First-principles data

At the r²SCAN level, vanadium on the In site in Al7InN8 [Cm, no. 8] (alloy with ordered site occupancies) shows a V–N nearest-neighbour bond length for charge +2 of 1.84 Å, an off-centre displacement of the V atom at charge +2 of 0.02 Å, a V–N nearest-neighbour bond length for charge +1 of 1.89 Å, an off-centre displacement of the V atom at charge +1 of 0.04 Å, a V–N nearest-neighbour bond length for charge 0 of 1.97 Å and an off-centre displacement of the V atom at charge 0 of 0.04 Å.